Compound & Space group & Case & Method & Remark & Result \\
\hline
bare Ru(0001) & - & reaction Ru(cymene)(chd) → C16H21Ru* + H* (by C-H scission; Ru(cymene)(chd) = (1,3-cyclohexadiene)(p-cymene)ruthenium) at a full inhibitor layer of aniline (bound by aniline → C6H6N* + ½ H2; 1.9 per nm²), less one molecule per cell,, 1.57 nm² cell & optB88-vdW//r2SCAN+rVV10 & not checked against measurements; a higher saddle may lie on the way; crowded by its periodic images & activation barrier relative to the adsorbed state 0.40 eV \\
Pd2Al3 & P-3m1, trigonal & 0.2 at% Pd above stoichiometry & PBEsol + transition-state theory with r2SCAN vibrations & the same calculation in r2SCAN missed its lab check on diffusion in compounds; a lower path may exist & diffusion activation energy Q of Al in the c direction at 300 °C (net atomic transport, not tracer) 1.23 eV; log10 D_Al (cm²/s) at 100 °C, ∥ c, net transport, not tracer -15.9; log10 D_Al (cm²/s) at 300 °C, ∥ c, net transport, not tracer -10.1; log10 D_Al (cm²/s) at 400 °C, ∥ c, net transport, not tracer -8.5 \\